Crystal; Method; Remark; Result
gas-phase reaction [ZnCl(NEtMe)]2 → 2 ZnCl(NEtMe); ωB97M-V//PBE0-D3(BJ); "not checked against measurements; unsure, as CCSD(T) disagrees"; "reaction enthalpy for dissociation at 298 K 178.6 kJ mol⁻¹; ΔG_rxn at 298 K and 1 bar 114 kJ mol⁻¹; ΔG_rxn at 500 K and 1 bar 69 kJ mol⁻¹; ΔG_rxn at 700 K and 1 bar 25 kJ mol⁻¹"
gas-phase reaction [HfBr4]2 → 2 HfBr4; CCSD(T)//PBE0-D3(BJ); not checked against measurements; reaction enthalpy for dissociation at 298 K 30.5 kJ mol⁻¹
the gas-phase reaction [InMeCl2]2 → 2 InMeCl2; ωB97M(2)//PBE0-D3(BJ); -; reaction enthalpy for dissociation at 298 K 133.5 kJ mol⁻¹
gas-phase reaction [MoCl5]2 → 2 MoCl5; ωB97M(2)//PBE0-D3(BJ); "not checked against measurements; a ground state's spin is unsure"; reaction enthalpy for dissociation at 298 K 73.9 kJ mol⁻¹
gas-phase reaction [CuCl]2 → 2 CuCl; PBE0-D3(BJ); not checked against measurements; "reaction enthalpy for dissociation at 298 K 208.7 kJ mol⁻¹; entropy of reaction at 298 K and 1 bar 139 J/(mol K)"
the gas-phase reaction [InI]2 → 2 InI; ωB97M-V//PBE0-D3(BJ); -; "reaction enthalpy for dissociation at 298 K 79.7 kJ mol⁻¹; ΔG_rxn at 298 K and 1 bar 41 kJ mol⁻¹; ΔG_rxn at 500 K and 1 bar 11 kJ mol⁻¹; ΔG_rxn at 700 K and 1 bar -19 kJ mol⁻¹"
the gas-phase reaction [Zn(nPr)2]2 → 2 Zn(nPr)2; ωB97M(2)//PBE0-D3(BJ); "not checked against measurements; the dimer is a loose pair"; reaction enthalpy for dissociation at 298 K 27.2 kJ mol⁻¹
gas-phase reaction [InCl2(SMe)]2 → 2 InCl2(SMe); CCSD(T)//PBE0-D3(BJ); not checked against measurements; reaction enthalpy for dissociation at 298 K 173.6 kJ mol⁻¹
gas-phase reaction [ZnBr2]2 → 2 ZnBr2; r2SCAN-D4//PBE0-D3(BJ); not checked against measurements; reaction enthalpy for dissociation at 298 K 87.1 kJ mol⁻¹
the gas-phase reaction [Sr(OEt)2]2 → 2 Sr(OEt)2; CCSD(T)//PBE0-D3(BJ); not checked against measurements; reaction enthalpy for dissociation at 298 K 264.2 kJ mol⁻¹
the gas-phase reaction Co2(CO)8 → 2 Co(CO)4; CCSD(T)//PBE0-D3(BJ); "not checked against measurements; a large T1 diagnostic; the dimer is a loose pair"; reaction enthalpy for dissociation at 298 K 122.2 kJ mol⁻¹
gas-phase reaction [AgCl]2 → 2 AgCl; ωB97M-V//PBE0-D3(BJ); not checked against measurements; "reaction enthalpy for dissociation at 298 K 178.9 kJ mol⁻¹; ΔG_rxn at 298 K and 1 bar 138 kJ mol⁻¹; ΔG_rxn at 500 K and 1 bar 109 kJ mol⁻¹; ΔG_rxn at 700 K and 1 bar 81 kJ mol⁻¹"
gas-phase reaction [V(NEtMe)4]2 → 2 V(NEtMe)4; r2SCAN-D4//PBE0-D3(BJ); "not checked against measurements; a ground state's spin is unsure; the dimer is a loose pair"; reaction enthalpy for dissociation at 298 K 17.0 kJ mol⁻¹
gas-phase reaction Cu3I3 → 3 CuI; RPBE//PBE0-D3(BJ); not checked against measurements; reaction enthalpy for dissociation at 298 K 436.1 kJ mol⁻¹
gas-phase reaction [In(OiPr)3]2 → 2 In(OiPr)3; ωB97M(2)//PBE0-D3(BJ); not checked against measurements; reaction enthalpy for dissociation at 298 K 230.3 kJ mol⁻¹
gas-phase reaction [Bi(OSiMe3)3]2 → 2 Bi(OSiMe3)3; ωB97M-V//PBE0-D3(BJ); not checked against measurements; "reaction enthalpy for dissociation at 298 K 101.5 kJ mol⁻¹; ΔG_rxn at 298 K and 1 bar 31 kJ mol⁻¹; ΔG_rxn at 500 K and 1 bar -19 kJ mol⁻¹; ΔG_rxn at 700 K and 1 bar -69 kJ mol⁻¹"